We ran HSE06 hybrid DFT on the C_{B}-Si_{B} associate in hexagonal BN (in the +1 charge state with spin 1/2, roughly C1 point symmetry, at the measured lattice) and found that its combined contribution of all boron atoms to the net spin magnetisation is 0.08 electrons, its combined contribution of all carbon atoms to the net spin magnetisation is 0.03 electrons, its combined contribution of all nitrogen atoms to the net spin magnetisation is 0.32 electrons and its combined contribution of all silicon atoms to the net spin magnetisation is 0.57 electrons.